Task: estimate the PBE0-D3(BJ) result for the gas-phase reaction CoCp(chd) → Co(chd) + Cp (chd: 1,3-cyclohexadiene).
Answer: shortest Co-C distance to the leaving ligand in the reactant 2.034 Å, longest Co-C(leaving ligand) distance in the reactant geometry 2.098 Å, Σ(Wiberg-Mayer bond orders) to the leaving ligand 1.20, QTAIM charge of the leaving ligand in the reactant -0.32 e and electronic bond dissociation energy without fragment relaxation 468 kJ/mol

Task: estimate the PBE0-D3(BJ) result for the gas-phase reaction Co(MeCp)(C4H6) → Co(MeCp) + butadiene (C4H6: butadiene).
Answer: shortest Co-C distance to the leaving ligand in the reactant 1.958 Å, longest Co-C(leaving ligand) distance in the reactant geometry 2.003 Å, Σ(Wiberg-Mayer bond orders) to the leaving ligand 1.83, QTAIM charge of the leaving ligand in the reactant -0.39 e and electronic bond dissociation energy without fragment relaxation 434 kJ/mol

Q: What does PBE0-D3(BJ) give for the gas-phase reaction Co(MeCp)(CO)2 → Co(CO)2 + MeCp?
A: The shortest Co-C distance to the leaving ligand in the reactant is 2.050 Å, the longest Co-C(leaving ligand) distance in the reactant geometry is 2.093 Å, the Σ(Wiberg-Mayer bond orders) to the leaving ligand is 1.04, the QTAIM charge of the leaving ligand in the reactant is -0.21 e and the electronic bond dissociation energy without fragment relaxation is 436 kJ/mol.